formula	space group	measured	functional	result
barium monosulfide	No. 160	BaS (NaCl structure, Fm-3m): smallest direct gap = 3.94 eV (2 K, at X)	vdW-DF3-opt2	calculated smallest direct gap 2.416 eV
VTi3O6	No. 146	-	r²SCAN	density 4.683 g/cm³; mean distance to the nearest neighbour 1.980 Å; lattice constant a 5.063 Å; lattice constant c 13.93 Å; mean distance from V to its 6 nearest neighbours 2.072 Å; mean distance from Ti to its 6 nearest neighbours 2.025 Å